rev-vdW-DF2 gives the reaction acac* + HI* → Hacac* + I* on Ir(111) (Hacac: acetylacetone (enol), acac: acetylacetonate) (remark: this method missed its lab check; the path may rise further; only an estimate, as no saddle converged) an ETS − EIS, with the reactants adsorbed separately as the initial state of 0.65 eV. rev-vdW-DF2 gives the reaction SiFN(CH3)2* → N(CH3)2* + SiF* on Si-terminated NbSi2(10-12) (remark: not checked against measurements) a reaction energy E_rxn, non-interacting separate adsorbates of -0.36 eV. ωB97M-V/SMD//B3LYP-D4 predicts that the aqueous cleavage of the Si-O bond of SiF-O at a corner of the cage Si4O6, whose other corners bear H (a cluster model of SiO2) by H3PO4 (3 further explicit waters, etchant at 1 mol/L, associative path) (remark: this method missed its lab check) has a ΔG_TS4 relative to the sum of the isolated reactants (Si-O scission, T = 25 °C) of 23.4 kJ mol⁻¹ and a relative Gibbs energy of the post-reaction complex (25 °C, separated reactants as zero) of -57.3 kJ mol⁻¹. r2SCAN gives the fcc Cu(111) / bcc W(110) junction (bottom layer named first, 9:7 surface-cell coincidence, residual strain ≤ 1.3%, close-packed rows at 7° to those of the preceding crystal) (remark: an idealized interface) an interfacial separation between the underlying Cu and the overlying W of 2.24 Å and a shortest Cu–W bond length at the Cu(bottom)/W(top) interface of 2.61 Å. optB88-vdW//rev-vdW-DF2 gives SiHF3 on the Si-terminated C49-TiSi2(021) surface (a < c < b) (remark: the same calculation in rev-vdW-DF2 missed its lab check) a surface binding energy of the adsorbate, Eb (negative if bound) of -0.27 eV and a formation energy E_f with respect to gaseous HF, SiH4 and H2 of -4.34 eV. ωB97M-V//ωB97X-D3(BJ) gives the gas-phase dissociation SnMe3Ph⁻ → SnMe2Ph + CH3⁻ (remark: not checked against measurements; the ion is at best metastable) a dissociation energy D_0 of 2.31 eV. r2SCAN predicts that a Zn atom (bonded to 4 O; 3.54 Å from the defect) at an O vacancy holding two H (charge +2; as one H on metal and a hydroxyl; the missing O was bonded to 4 In; nearest metals In at 2.3 Å, In at 2.3 Å, In at 2.3 Å, In at 2.6 Å and Ga at 3.6 Å) in low-density a-InGaZnO4 model with ρ = 5.53 g·cm⁻³ (remark: not checked against measurements; a learned potential made the glass; without the cell's charged background, about 0.2 eV higher per unit of positive charge; with the core hole its sign may differ) has an initial-state Zn 1s core-level shift (CLS) from the mean Zn binding energy in the defect-free film of 0.26 eV and an initial-state contribution to the Zn 1s binding energy shift, referenced to the same atom with no defect present of 0.03 eV. rev-vdW-DF2 gives cyclo[C(C(CH)(CH3))CHCHC(CH3)(O)CHCH]* + O* → cyclo[C(C(CH)(CH3))CCHC(CH3)(O)CHCH]* + OH* on Ru(10-11) (remark: not checked against measurements) a reaction energy E_rxn, non-interacting separate adsorbates of 0.09 eV. r2SCAN + transition-state theory gives H_i in a-In-Ga-Zn-O (In:Ga:Zn = 3:1:1) (168-atom model no. 4) (remark: a learned potential made the glass; the activation energy is too high, to judge by measurements) an activation energy for defect diffusion (charge +1, 100–400 °C) of 1.22 eV and a log10 of the diffusion prefactor in cm²/s (charge +1, 100 to 400 °C) of -2.0. r2SCAN+rVV10//rev-vdW-DF2 gives a layer of adsorbed C5H5 on a Ni(111) slab (periodic surface cell of 1.32 square nanometres) (remark: not checked against measurements) a mean formation energy per adsorbate at 0.8 per nm², against CH4(g) and H2(g) of 4.71 eV, a mean formation energy per adsorbate at 1.5 per nm², against CH4(g) and H2(g) of 4.80 eV and a mean formation energy per adsorbate at 3.0 per nm², against CH4(g) and H2(g) of 4.98 eV. PBE0-D3(BJ)/SMD//B3LYP-D4 predicts that the aqueous cleavage of the Si-C bond of Si(OH)3-CH=CH2 (a cluster model of a low-k film, as made or after a plasma) by HF (3 extra explicit H2O, [etchant] = 1 M, associative pathway) (remark: this method missed its lab check) has a relative Gibbs energy of the pre-reactive complex (25 °C, separated reactants as zero) of 13.3 kJ mol⁻¹, an activation free energy ΔG‡ from the isolated reactants to TS1 at 25 °C (H transfer with formation of the Si-F bond) of 62.7 kJ mol⁻¹, a ΔG(INT) vs. separated reactants (adduct, 25 °C) of 55.7 kJ mol⁻¹, a free energy of the second transition state (Si–C bond breaking and hydrogen transfer) relative to the isolated reactants at 25 °C of 130.1 kJ mol⁻¹ and a relative Gibbs energy of the post-reaction complex (25 °C, separated reactants as zero) of -91.1 kJ mol⁻¹. transition-state theory on r2SCAN+rVV10 gives the reaction O-H* + RuCpEt(CO)2 → O-RuEt(CO)2* + CpH (RuCpEt(CO)2 = dicarbonyl(cyclopentadienyl)(ethyl)ruthenium) at a full inhibitor layer of acetic acid (bound by AcOH + OH* → C2H3O2* + H2O; 0.7 per nm²) on methyl-functionalized amorphous SiO2 (model of SiOCH) with 2.8 Si-CH3/nm² and 1.4 OH/nm² (A = 1.45 nm², P = 10 Pa) (remark: not checked against measurements; one patch of a glass that a learned potential made; the slab may have a lower form; with estimated vibrations) a lg(k_des/s⁻¹) for gaseous product desorption, T = 250 °C of 8.7 and a log10 of the reaction probability at 250 °C of -19.2. CCSD(T)//ωB97X-D3(BJ) gives the gas-phase dissociative ionization e⁻ + Nb(O)Me2 → NbMe2 + O⁺ + 2 e⁻ (remark: not checked against measurements; a large triples correction) a 0 K thermochemical limit for the reaction of 21.43 eV. transition-state theory on r2SCAN+rVV10 gives one He atom in glassy Al3O3N (at the bottleneck of one simulation cell, within a ring of 4 Al, 1 N and 3 O, centered 0.97 Å from the nearest atom of the unperturbed glass, shortest contact He···O 1.87 Å) (remark: not checked against measurements; a learned potential made the glass; bonds of the glass change; uncertain by an order of magnitude or more; a real film may be far more permeable) a log10(P in mol/m/s/Pa) for the given cell, dilute-gas regime, 25 °C of -51.4, a log10(P in mol/m/s/Pa) for the given cell, dilute-gas regime, 200 °C of -37.3 and a log10(P in mol/m/s/Pa) for the given cell, dilute-gas regime, 400 °C of -30.2. rev-vdW-DF2//r2SCAN+rVV10 predicts that the etch step *GaCl + Cl2(g) → *GaCl-Cl + Cl (on 1 N) (Cl2 splitting its Cl-Cl bond; once the site has reacted with 1 Cl2) on bare GaN(10-10) surface (in-plane supercell area: 0.99 nm2) (remark: not checked against measurements) has an adsorption energy E_ads prior to reaction, with negative values for exothermic adsorption of -0.75 eV. HSE06 on r2SCAN+rVV10 geometries gives the polar Pca2₁ phase of HfO2 with 3.12 cat.% La and F on 1.56% of anion sites (zero external stress, one special quasi-random Hf31LaO63F cell, domain-wall-free switching with interchange of the spacer and polar layers) a calculated band-gap energy (at the transition state) of 6.6 eV. one-shot HSE06 on r2SCAN+rVV10 orbitals and geometries gives a slab model of the orthorhombic Pca21 Hf0.5Zr0.5O2 (011) surface (free-standing, 8 cation layers) (polar axis c, Hf and Zr in alternate planes, with 1 × (O replaced by N on the positive face and H⁺ added on the negative face) per 37 Å² cell) (remark: not checked against measurements; sensitive to the arrangement of H; the k-mesh can miss a band edge) an ionization potential E_vac − E_VBM at the positively polarized surface of 6.64 eV, an IE of the P⁻ face of 6.38 eV, an electron affinity (positive polarization face) of 1.64 eV, an electron affinity E_vac − EC on the side with negative bound polarization charge of 1.37 eV and a calculated band-gap energy (counting any surface states) of 5.0 eV. HSE06 on r2SCAN geometries gives an In atom (bonded to 4 O at 2.03 to 2.14 Å) in non-crystalline In2O3 (non-defective cell, melt-quench realization 3) (remark: such values missed their lab check, which had only other elements; a learned potential made the glass) a QCC C_Q for In-115 of -325 MHz. RPBE//rev-vdW-DF2 gives the reaction Cu(hfac)2* + O* → Cu(CF3C(O)CC(CF3)O)(hfac)* + OH* on Cu(111) (hfac: hexafluoroacetylacetonate) an ETS − EIS, with the reactants adsorbed separately as the initial state of 1.37 eV. transition-state theory on r2SCAN+rVV10 predicts that the reaction Si-O + H2O → Si-OH + H-O of one molecule with one Si-O bond in a-SiO_x with x = 1.75 (simulation cell: Si40O70) (single 1.63 Å bond picked for low TS energy, attacked Si 4-fold coordinated by O, leaving O 2-fold coordinated by Si, bond angle at that O 137°) (remark: not checked against measurements; the glass is a bond-switching model; no tunnelling or back reaction) has a decadic logarithm of the kinetic prefactor in s⁻¹ with the zero-point vibrational term at 900 °C of 11.7. r2SCAN predicts that cleavage along the (110) plane of ZnSe (zinc selenide) (F-43m, cubic) (interlayer spacing 2.00 Å at the cut, mixed Zn/Se termination on both faces) (remark: on a k-mesh that may miss the band edges) has a calculated band gap at a rigid opening of 1.4 Å of 1.51 eV, a calculated band gap at a rigid opening of 1.9 Å of 1.47 eV, a calculated band gap at a rigid opening of 2.6 Å of 1.47 eV and a calculated band gap at a rigid opening of 3.6 Å of 1.52 eV. HSE06 on r2SCAN geometries gives an O vacancy (charge +1; the missing O was bonded to 2 In and 2 Ga; nearest metals Ga at 1.8 Å, Ga at 1.9 Å, In at 2.2 Å, In at 2.4 Å and Ga at 3.5 Å) in amorphous InGaZnO_x (In/Ga/Zn molar ratio 3/2/1) (remark: not checked against measurements; a learned potential made the glass; this form is never the stable one in HSE06) an overall ESR hyperfine broadening from In, Ga and H nuclei (standard deviation σ) of 38.4 mT, a root-mean-square width of the entire electron spin resonance spectrum arising from indium, gallium and hydrogen hyperfine interactions (neglecting the nucleus that broadens it most) of 22.8 mT and a spin-density participation ratio normalised to a cell of about 170 atoms of 0.050. ωB97M-V/SMD//B3LYP-D4 predicts that the fifth transition state in the aqueous cleavage of the Si-N bond of SiF3-N(SiH3)2 (a cluster model of silicon nitride) by water (helped by H2PO4⁻) (3 further explicit waters, etchant at 1 mol/L, associative path; at this point: Si-N breaks and H transfer) has a Wiberg bond index of the Si–N bond to the leaving group of 0.25, a net atomic charge of the silicon centre from intrinsic atomic orbitals of 2.03 e and an IAO partial charge of the leaving nitrogen atom of -1.13 e. HSE06 predicts that Na_Hf in m-hafnium oxide (spin magnetic moments of 2 and 1 μB in charge states +1 and 0, respectively) (remark: the same atoms are lower as another defect; such values missed their lab check) has an effective phonon energy ħΩ in charge state +1, along the +1/0 configuration coordinate of 25 meV, a reorganization energy in charge state 0, from the optimized geometry of charge state +1 of 1.57 eV, an electron–phonon coupling strength (Huang–Rhys factor) in charge state 0, from the geometry of charge state +1 of 59, an effective phonon energy ħΩ in charge state 0, along the +1/0 configuration coordinate of 23 meV and a full width at half maximum of the emission band at 0 K for electron capture at charge +1 of 0.49 eV.